Calculated properties

Compound	Case	Functional	Remark	Result
a-InGaZnO4 obtained at a quenching rate of 270 K ps⁻¹	Zn atom (bonded to 4 O; 3.82 Å from the defect) at interstitial H (charge +1; as a hydroxyl; nearest metals Ga at 2.3 Å, Zn at 2.5 Å, Zn at 2.6 Å, Ga at 2.6 Å and Zn at 2.8 Å)	LAK on r²SCAN geometries	such values missed their lab check; a learned potential made the glass; includes a lasting rearrangement of the glass; the sign means little, as η is near 1	zinc-67 quadrupolar coupling C_Q -23.3 MHz
non-crystalline In–Ga–Zn oxide with [In]:[Ga]:[Zn] = 1:1:4	Zn atom (bonded to 4 O; 3.47 Å from the defect) at an O vacancy holding one H (charge -1; as H on metal; the missing O was bonded to 1 In and 3 Zn; nearest metals Ga at 1.5 Å, In at 1.8 Å, Zn at 2.5 Å, Zn at 2.6 Å and Zn at 3.3 Å)	LAK on r²SCAN geometries	such values missed their lab check; a learned potential made the glass; metals trap two of the electrons, and in HSE06 such forms are almost never as stable as charge +1; the sign means little, as η is near 1	zinc-67 quadrupolar coupling C_Q 17.4 MHz
non-crystalline In–Ga–Zn oxide with [In]:[Ga]:[Zn] = 1:3:2	Zn atom (bonded to 4 O; 3.36 Å from the defect) at an O vacancy holding one H (charge -1; as H on metal; the missing O was bonded to 1 In and 2 Ga; nearest metals Ga at 1.5 Å, Ga at 1.7 Å, In at 2.7 Å, Zn at 3.1 Å and In at 3.5 Å)	r²SCAN	such values missed their lab check; a learned potential made the glass; metals trap two of the electrons, and in HSE06 such forms are almost never as stable as charge +1	zinc-67 quadrupolar coupling C_Q 51.6 MHz; quadrupole asymmetry parameter η 0.43